Computed values

At the r²SCAN ΔSCF level, an O atom (neighbours Zn at 1.99 Å (which has 3 O), Zn at 2.00 Å (4 O), Zn at 2.01 Å (5 O), In at 2.27 Å (5 O); 2.97 Å from the defect) at an O vacancy holding one H (charge -1; as H on metal; the missing O was bonded to 1 In, 1 Ga and 1 Zn; nearest metals Ga at 1.9 Å, Zn at 1.9 Å, In at 2.2 Å, In at 3.5 Å and Ga at 3.5 Å) in non-crystalline In–Ga–Zn oxide with [In]:[Ga]:[Zn] = 2:1:2 (remark: not checked against measurements; a learned potential made the glass; it may ionize in a larger cell; metals trap two of the electrons, and in HSE06 such forms are almost never as stable as charge +1; without the cell's charged background, about 0.2 eV higher per unit of positive charge) shows a ΔEB(O 1s) with respect to the pristine-film O average of -0.14 eV. According to hybrid DFT (HSE06), wurtzite Ga0.75Sc0.25N with In on 2.08% of the cation sites (stress-free, one quasi-random Ga35Sc12InN48 cell) (remark: not checked against measurements) has a thickness coupling coefficient kt² of 6.7 %. According to rev-vdW-DF2//r²SCAN+rVV10, the etch step (*Ge)GeCl3 + H(g) → *Ge• + GeHCl3(g) (H• breaking the last Ge-Ge back bond; once the site has reacted with 2 Cl2) on dimer-reconstructed Ge(100)-(2×1) surface with each dimer atom capped by one Cl (periodic surface cell, 1.28 nm² in area) (remark: not checked against measurements; includes the strain of a crowded layer) has an adsorption energy before reaction (negative if bound) of -0.06 eV, a ΔEr from isolated reactants to desorbed products of -2.86 eV, an energy of reaction from the isolated reactants to the adsorbed products, without desorption of -3.17 eV and a desorption energy (E_des) of the gas-phase product of 0.31 eV. According to hybrid DFT (HSE06), a substitutional arsenic dopant neighboring a substitutional selenium dopant in elemental silicon (spin-polarized, total moment 0 μB at charge state +1 and 1 μB at charge state 0) has a mass-weighted atomic displacement between the relaxed +1 and 0 charge states of 0.84 amu^½ Å and a peak atomic displacement for the +1/0 charge-state pair of 0.08 angstrom.